{"formula": "chalcopyrite ZnGeSb2", "sg": "I-42d", "case": "P_Ge defect", "xc": "a hydrogen-like model (on r2SCAN's band mass)", "remark": "a hydrogen-like estimate", "HSE06 donor ionization energy [eV]": 0.00, "distance of the deepest charge transition level from the closer band edge, calculated with HSE06 [eV]": 0.00}
{"formula": "β-Bi2O3", "case": "Ti_Bi defect", "xc": "a hydrogen-like model (on r2SCAN's band mass)", "remark": "a hydrogen-like estimate", "HSE06 donor ionization energy [eV]": 0.00, "distance of the deepest charge transition level from the closer band edge, calculated with HSE06 [eV]": 0.00}
{"formula": "CdGa4P4S", "sg": "R3m", "case": "As_Cd defect", "xc": "the study of a defect in HSE06 (with r2SCAN's lattice and size correction)", "HSE06 donor ionization energy [eV]": 1.36, "acceptor transition level of the defect above the valence band maximum (HSE06) [eV]": 1.47, "distance of the deepest charge transition level from the closer band edge, calculated with HSE06 [eV]": 0.97}
{"formula": "Cd2SnSiAs4", "sg": "I-4", "case": "W_Si defect", "xc": "the study of a defect in HSE06 (with r2SCAN+rVV10's lattice and size correction)", "HSE06 donor ionization energy [eV]": 0.35, "distance of the deepest charge transition level from the closer band edge, calculated with HSE06 [eV]": 0.35}
{"formula": "Bi2Se2S", "sg": "Pnma", "case": "Br_S defect", "xc": "the study of a defect in HSE06 (with r2SCAN+rVV10's lattice and size correction)", "HSE06 donor ionization energy [eV]": 0.03, "acceptor transition level of the defect above the valence band maximum (HSE06) [eV]": 1.55, "distance of the deepest charge transition level from the closer band edge, calculated with HSE06 [eV]": 0.03}
{"formula": "MgZrO3", "sg": "R3c", "case": "Cr_Zr defect", "xc": "the study of a defect in HSE06 (in r2SCAN's lattice)", "HSE06 donor ionization energy [eV]": 4.95, "acceptor transition level of the defect above the valence band maximum (HSE06) [eV]": 2.21, "distance of the deepest charge transition level from the closer band edge, calculated with HSE06 [eV]": 2.21}
{"formula": "GaAl4Sb5", "sg": "Imm2", "case": "H_i defect", "xc": "the study of a defect in HSE06 (with r2SCAN+rVV10's lattice and size correction)", "HSE06 donor ionization energy [eV]": 0.91, "acceptor transition level of the defect above the valence band maximum (HSE06) [eV]": 0.69, "distance of the deepest charge transition level from the closer band edge, calculated with HSE06 [eV]": 0.69, "HSE06 formation energy of H_i⁺ at the VBM (H2 gas reference) [eV]": 1.32}
{"formula": "Sc6WO12", "sg": "R-3", "case": "vanadium on the scandium site", "xc": "the study of a defect in HSE06 (with r2SCAN's lattice and size correction)", "HSE06 donor ionization energy [eV]": 2.17, "acceptor transition level of the defect above the valence band maximum (HSE06) [eV]": 3.90, "distance of the deepest charge transition level from the closer band edge, calculated with HSE06 [eV]": 2.17}
{"formula": "SrNb8O14", "sg": "Pbam", "case": "interstitial H", "xc": "a hydrogen-like model (on r2SCAN's band mass)", "remark": "a hydrogen-like estimate", "HSE06 donor ionization energy [eV]": 0.03, "distance of the deepest charge transition level from the closer band edge, calculated with HSE06 [eV]": 0.03}
{"formula": "InSiTe3", "sg": "P-31m", "case": "interstitial Tl", "xc": "a hydrogen-like model (on r2SCAN+rVV10's band mass)", "remark": "a hydrogen-like estimate", "HSE06 donor ionization energy [eV]": 0.02, "distance of the deepest charge transition level from the closer band edge, calculated with HSE06 [eV]": 0.02}
{"formula": "As2SeS2", "sg": "P21/c", "case": "S_i defect", "xc": "the study of a defect in HSE06 (with r2SCAN+rVV10's lattice and size correction)", "HSE06 donor ionization energy [eV]": 1.77, "distance of the deepest charge transition level from the closer band edge, calculated with HSE06 [eV]": 0.07}
{"formula": "Hf7ZrO16", "sg": "P-1", "case": "Se on Zr's site", "xc": "the study of a defect in HSE06 (with r2SCAN's lattice and size correction)", "HSE06 donor ionization energy [eV]": 4.68, "acceptor transition level of the defect above the valence band maximum (HSE06) [eV]": 3.78, "distance of the deepest charge transition level from the closer band edge, calculated with HSE06 [eV]": 1.84}
{"formula": "SnGe4O9", "sg": "C2", "case": "As_Sn defect", "xc": "the study of a defect in HSE06 (with r2SCAN's lattice and size correction)", "HSE06 donor ionization energy [eV]": 1.85, "acceptor transition level of the defect above the valence band maximum (HSE06) [eV]": 2.90, "distance of the deepest charge transition level from the closer band edge, calculated with HSE06 [eV]": 1.85}
{"formula": "ZnMoO4", "sg": "P2/c", "case": "Ge_Zn defect", "xc": "the study of a defect in HSE06 (with r2SCAN's lattice and size correction)", "HSE06 donor ionization energy [eV]": 0.39, "distance of the deepest charge transition level from the closer band edge, calculated with HSE06 [eV]": 0.70}
{"formula": "Cd2Ge2As3P", "sg": "C2", "case": "Se on As's site", "xc": "a hydrogen-like model (on r2SCAN+rVV10's band mass)", "remark": "a hydrogen-like estimate", "HSE06 donor ionization energy [eV]": 0.00, "distance of the deepest charge transition level from the closer band edge, calculated with HSE06 [eV]": 0.00}
{"formula": "CaTiGeO5", "sg": "C2/c", "case": "Sb_Ge defect", "xc": "the study of a defect in HSE06 (with r2SCAN's lattice and size correction)", "HSE06 donor ionization energy [eV]": 1.07, "acceptor transition level of the defect above the valence band maximum (HSE06) [eV]": 3.45, "distance of the deepest charge transition level from the closer band edge, calculated with HSE06 [eV]": 1.07}